Calculated properties

In4Se3S in Cm
functional: HSE06@PBE
computed band gap: 1.03 eV

lautite (CuAsS) in Pnma, orthorhombic, (010) slab, 7.5-Å-thick slab
functional: GGA-PBEsol
workfunction: 5.06 eV

TiCdCl6 in C2, monoclinic
functional: HSEsol
computed band gap: 3.14 eV

Si2P2O in Cmc21, orthorhombic
functional: SevenNet-0 (machine-learned potential)
bulk elastic modulus: 29 GPa

VZr3 in Fm-3m, cubic
functional: GGA-PBE
remark: doubtful: the cell and its end members may not have kept one structure
mixing enthalpy (reference states: V and Zr, both in space group Im-3m): 107.7 meV per atom

tetragonal WSi2 in I4/mmm, tetragonal, (110) slab, 6.8-Å-thick slab
functional: GGA-PBE
density of states N(E) averaged over approximately EF ± 0.2 eV: 0.678 states/eV per atom

SnRh2Ir in I4/mmm, tetragonal, (100) slab, 4.0-Å-thick slab
functional: GGA-PBEsol
workfunction: 4.60 eV

FeB-type TiB, (001) slab, 9.1-Å-thick slab
functional: GGA-PBEsol
⟨dNN⟩: 2.014 Å
geometric slab thickness excluding atomic radii: 7.962 Å
minimum atomic pair distance r_min: 1.740 Å

delta-Al3Ni2 in P-3m1
functional: GGA-PBE
density of states N(E) averaged over approximately EF ± 0.4 eV: 0.298 states/eV per atom

Hf2N2ClBr in R3m, sheet, 1 layer
functional: r²SCAN+rVV10
remark: doubtful
E_vac − E_CBM: 4.16 eV

W2S3Se in Pm, monoclinic
functional: PET-OMat-S (machine-learned potential)
remark: doubtful: it includes the strain energy of another functional's geometry
enthalpy of formation: -0.73 eV per atom

Al4Ga4P7As in P3m1, trigonal, Ge_P defect (site 3 of 7), with 14.3% germanium
functional: LDA
computed HOMO-LUMO gap: 0.000 eV